Simulation summary

With r2SCAN+D3(BJ), we obtain for HfZrTiSeS5 (space group Cm, monoclinic) an orientationally averaged effective hole mass (harmonic average) of 0.314 m₀ and a highest zone-center phonon frequency of the computed cell of 350.0 cm^-1.

With DFT-r2SCAN, we obtain for Na4ZnAs2 (space group R-3m) an orientationally averaged effective hole mass (harmonic average) of 0.749 m₀.

Calculations on CuInSO (space group C2/m, monoclinic) with DFT-r2SCAN (remark: doubtful) yield an orientationally averaged effective hole mass (harmonic average) of 0.981 m₀.

With r2SCAN+rVV10, we obtain for AlGeTe3 (space group C2/m, monoclinic) an orientationally averaged effective hole mass (harmonic average) of 0.337 m₀ and a highest zone-center phonon frequency of the computed cell of 296.1 cm^-1.

With DFT-PBEsol, we obtain for Lu4Se5S (space group Pm) an orientationally averaged effective hole mass (harmonic average) of 0.573 m₀, a Hill-averaged shear modulus GH of 21.55 GPa, a Hill Young's modulus EH of 54.74 GPa, a Poisson's ratio (Hill) of 0.270 and a polycrystalline P-wave velocity of 3.086 km s⁻¹.

Calculations on NaCaBi (space group F-43m) with DFT-r2SCAN yield an orientationally averaged effective hole mass (harmonic average) of 1.587 m₀.

Calculations on CdIn2SiO6 (space group R3) with rVV10 (remark: doubtful) yield an orientationally averaged effective hole mass (harmonic average) of 1.580 m₀.

With DFT-r2SCAN, we obtain for RbSrSbCl6 (space group P312) (remark: doubtful) an orientationally averaged effective hole mass (harmonic average) of 4.128 m₀.

Calculations on rubidium sodium magnesium phosphide (RbNaMg2P2) (space group P4mm, tetragonal) with MS1 (remark: doubtful) yield an orientationally averaged effective hole mass (harmonic average) of 0.784 m₀.

With AM05, we obtain for Pb5S2Se2Te (space group R3m, rhombohedral) (remark: doubtful) an orientationally averaged effective hole mass (harmonic average) of 0.115 m₀.

With DFT (LDA), we obtain for mercuric cyanamide (space group R-3m, rhombohedral) an orientationally averaged effective hole mass (harmonic average) of 0.639 m₀, a Hill-averaged shear modulus GH of 16.84 GPa, a Hill Young's modulus EH of 47.87 GPa, an elastic constant C11 of 111.4 GPa and an elastic constant C12 of 78.16 GPa.

Calculations on lithium lead iridium hydride (LiPbIrH6) (space group F-43m, cubic) with TASK yield an orientationally averaged effective hole mass (harmonic average) of 1.868 m₀.

Calculations on ordered In0.75Ga0.25Se (space group R3m, rhombohedral) with DFT (LDA) (remark: doubtful: the gap is so narrow that the bands may be inverted) yield an orientationally averaged effective hole mass (harmonic average) of 0.085 m₀.

With r2SCAN+rVV10, we obtain for CdZn5S4Te2 (space group Cm, monoclinic) (remark: doubtful) an orientationally averaged effective hole mass (harmonic average) of 0.409 m₀.

Calculations on sodium iridium sulfide (NaIrS2) (space group R-3m, rhombohedral) with DFT (LDA) yield an orientationally averaged effective hole mass (harmonic average) of 0.881 m₀.

Calculations on cesium potassium aluminum hydride (Cs2KAlH6) (space group Fm-3m, cubic) with DFT (LDA) yield an orientationally averaged effective hole mass (harmonic average) of 1.994 m₀, a Hill-averaged shear modulus GH of 20.01 GPa, a Hill Young's modulus EH of 48.53 GPa, an elastic constant C11 of 57.94 GPa and an elastic constant C12 of 13.27 GPa.

Calculations on MnHfO3 (space group R-3) with vdW-DF2 (remark: doubtful) yield an orientationally averaged effective hole mass (harmonic average) of 3.986 m₀.

With mTASK, we obtain for Ba4AsBr5 (space group Immm, orthorhombic) an orientationally averaged effective hole mass (harmonic average) of 3.445 m₀.

With DFT (LDA), we obtain for rubidium indium hydride (Rb2InH5) (space group I4mm, tetragonal) an orientationally averaged effective hole mass (harmonic average) of 0.857 m₀.

Calculations on mercury zinc telluride (HgZn2Te3) (space group C2221, orthorhombic) with DFT-r2SCAN yield an orientationally averaged effective hole mass (harmonic average) of 0.173 m₀.

With DFT-PBEsol, we obtain for Cs2K2NaLi3Te4 (space group Fmm2, orthorhombic) an orientationally averaged effective hole mass (harmonic average) of 0.787 m₀, a Hill-averaged shear modulus GH of 8.81 GPa, a Hill Young's modulus EH of 22.52 GPa, a highest zone-center phonon frequency of the computed cell of 307.1 cm^-1, a mixing energy relative to CsKNa2Te2 and CsKLi2Te2 in the P4mm structure of 10.19 meV/atom and a Poisson's ratio (Hill) of 0.279.

With DFT-PBEsol, we obtain for KTlPdClBr3 (space group Pm, monoclinic) (remark: doubtful) an orientationally averaged effective hole mass (harmonic average) of 1.318 m₀.

Calculations on MgB2Se3S (space group Cm, monoclinic) with r2SCAN+D3(BJ)-ATM yield an orientationally averaged effective hole mass (harmonic average) of 0.545 m₀.

With DFT-r2SCAN, we obtain for dicalcium pyrophosphate (space group C2/m, monoclinic) an orientationally averaged effective hole mass (harmonic average) of 2.536 m₀.

Calculations on Al3AsSb2 (space group Pmm2, orthorhombic) with TASK yield an orientationally averaged effective hole mass (harmonic average) of 0.306 m₀.

With HISS, we obtain for aluminum tungsten oxide (Al6WO12) (space group R-3, rhombohedral) (remark: doubtful) an orientationally averaged effective hole mass (harmonic average) of 1.002 m₀.

With mTASK, we obtain for B2Al4P5As (space group P3m1) an orientationally averaged effective hole mass (harmonic average) of 0.404 m₀.

Calculations on NbMnFeSn intermetallic (space group F-43m, cubic) with DFT-r2SCAN yield an orientationally averaged effective hole mass (harmonic average) of 0.578 m₀.

Calculations on ZnTlAlS3Te (space group P1, triclinic) with DFT-r2SCAN (remark: doubtful) yield an orientationally averaged effective hole mass (harmonic average) of 0.342 m₀.

With DFT (LDA), we obtain for KHI2 (space group I4/mcm, tetragonal) an orientationally averaged effective hole mass (harmonic average) of 0.631 m₀.

With rev-vdW-DF2, we obtain for rubidium rhodium sulfide (RbRhS2) (space group R3m, rhombohedral) an orientationally averaged effective hole mass (harmonic average) of 1.283 m₀.

With DFT-r2SCAN, we obtain for Cs2PdTe2 (space group Immm) an orientationally averaged effective hole mass (harmonic average) of 0.812 m₀.